Calculations on monoclinic C9H18ClNO2 (space group P21) with r2SCAN+rVV10 shifted to the HSE06 gap yield an onset of direct absorption at 1 per μm of 6.71 eV, a calculated onset above band gap of 0.05 eV, an onset of direct absorption at 10 per μm of 6.78 eV, a direct absorption at 589 nm of 0.00 per μm and an efficiency of an ideal solar cell 0.5 μm thick by direct absorption of 0.0 %.
Calculations on monoclinic Ag3Na2Cl8 (space group C2/m) with r2SCAN+rVV10 yield an electrons per atom (filled shells, Ag 4d) of 9.5, a band centre from the Fermi level (filled shells, Ag 4d) of -3.51 eV, an electrons per atom (filled shells, Cl 3p) of 5.5 and a band centre from the Fermi level (filled shells, Cl 3p) of -2.59 eV.
Calculations on BaAgBiTe3 (space group P21/m) with hybrid DFT (HSE06) yield a calculated band gap of 1.29 eV.
Calculations on MgRh6SiP3 (space group P-6m2) with DFT (r2SCAN) (remark: metallic, and in good metals electrons carry most of the heat) yield a bulk over shear modulus of 3.13, a longitudinal sound speed of 6.15 km/s, a transverse sound speed of 2.91 km/s, a mean sound speed of 3.27 km/s, a Debye temperature of 406 K and a minimum lattice thermal conductivity of 1.2 W/(m K).